DFT results

| Formula | Symmetry | Case | Theory | Remark | Result |
|---|---|---|---|---|---|
| PtNi$_3$Al$_4$ | I4/mmm | neutral Ni on the Pt site, calculated in a cell of 32 atoms | HSE12 | - | N(E) within ~0.4 eV of E$_F$ 0.270 states/eV per atom |
| TaVSi$_2$As$_2$ | P4mm | - | HSE06 | - | N(E) within ~0.4 eV of E$_F$ 0.175 states/eV per atom |
| MgCdSSe(010) surface | Pmc2$_1$ | slab thickness = 7.2 Å | r²SCAN | - | electron affinity χ 3.9 eV |
| Mg$_2$La$_3$Cd | Amm2 | - | r²SCAN | - | theoretical energy band gap 0.0 eV |
| RbCl$_3$ | P$\bar{1}$ | S replacing Cl (site 2 of 3), 1 out of 18 | r²SCAN | - | total spin magnetic moment of the cell 1 μ_B; maximum spin magnetic moment on a single atom 0.461 μ_B |
| CaCuIn$_2$(010) surface | Cmcm | slab thickness = 5.3 Å | HSE06 | - | theoretical energy band gap 0.0 eV |
| Pb$_4$SSe$_2$Te(110) surface | P4/mmm | slab thickness = 15.4 Å | HSE06 | doubtful | surface energy 0.1 J m⁻² |
| Ba4SSe3 | R-3m | neutral Se-on-S antisite, 32-atom cell, from the pure elements | AM05 | doubtful: it includes the strain energy of another functional's geometry | defect formation enthalpy ΔH$_f$ 0.0 eV |